DFT results

With PBE+D3(BJ), we obtain for Al$_2$SeS (P3m1, No. 156) (+3% (0001) biaxial strain) an orientationally averaged effective hole mass (harmonic average) of 0.482 m_e, an E$_{strain}$ of 14.90 meV atom⁻¹ and a mean in-plane stress σ$_∥$ (positive = tensile) of 3.332 GPa.
Calculations on PbCd$_2$SSe$_2$ (P-3m1, No. 164) with GLLB-SC yield an orientationally averaged effective hole mass (harmonic average) of 0.549 m_e.
Calculations on HfSiC2 (P3m1) with DFT (PBEsol) yield an orientationally averaged effective hole mass (harmonic average) of 0.927 m_e.
Calculations on La$_2$F$_3$Br$_3$ (P-6, No. 174) with DFT (PBEsol) (remark: doubtful) yield an orientationally averaged effective hole mass (harmonic average) of 1.164 m_e.
Calculations on TiWO$_5$ (I4mm, No. 107) with DFT (PBEsol) (remark: doubtful) yield an orientationally averaged effective hole mass (harmonic average) of 1.400 m_e.
Calculations on Y3TaO7 (C2221) with DFT (PBEsol) yield an orientationally averaged effective hole mass (harmonic average) of 1.837 m_e.
Calculations on SnGe2S3 (P3m1) with DFT (PBEsol) (remark: doubtful: the gap is so narrow that the bands may be inverted) yield an orientationally averaged effective hole mass (harmonic average) of 0.115 m_e.
With DFT-LDA, we obtain for Ba3Sc2O6 (I4/mmm) an orientationally averaged effective hole mass (harmonic average) of 1.314 m_e.
With DFT (PBE), we obtain for GaAlB$_2$N$_4$ (Pm, No. 6) an orientationally averaged effective hole mass (harmonic average) of 0.813 m_e, a shear modulus (VRH average) of 130.5 GPa, a Young's modulus (Voigt–Reuss–Hill average) of 330.4 GPa, a ν$_H$ of 0.266 and an empirical Vickers hardness estimate of 19.71 GPa.
With vdW-DF-cx, we obtain for Ba$_2$SrSn$_3$O$_9$ (P4/mmm, No. 123) (remark: doubtful: the gap is so narrow that the bands may be inverted) an orientationally averaged effective hole mass (harmonic average) of 1.093 m_e.
With DFT (PBEsol), we obtain for Cd$_2$TiSnO$_6$ (R3, No. 146) (-1% (0001) biaxial strain) an orientationally averaged effective hole mass (harmonic average) of 1.172 m_e, an E$_{strain}$ of 2.533 meV atom⁻¹ and a mean in-plane stress σ$_∥$ (positive = tensile) of -3.099 GPa.
Calculations on NaLiS2 (P63/mmc) with PBEsol+D3(BJ) (remark: doubtful) yield an orientationally averaged effective hole mass (harmonic average) of 0.840 m_e.
With BLYP, we obtain for YZnGaO4 (R3m) an orientationally averaged effective hole mass (harmonic average) of 1.711 m_e.
Calculations on 3R-CuRhO$_2$ (-0.8% uniaxial strain parallel to [1-100]) with DFT (PBEsol) (remark: doubtful) yield an orientationally averaged effective hole mass (harmonic average) of 1.905 m_e.
Calculations on LaZnPO (P4/nmm, No. 129) (biaxially strained by +1% in the (100) plane, cell otherwise fixed) with r2SCAN meta-GGA yield an orientationally averaged effective hole mass (harmonic average) of 0.442 m_e, an E$_{strain}$ of 2.039 meV atom⁻¹ and a mean in-plane stress σ$_∥$ (positive = tensile) of 1.843 GPa.
With DFT (PBE), we obtain for rhombohedral AlLaO$_3$ an orientationally averaged effective hole mass (harmonic average) of 1.669 m_e.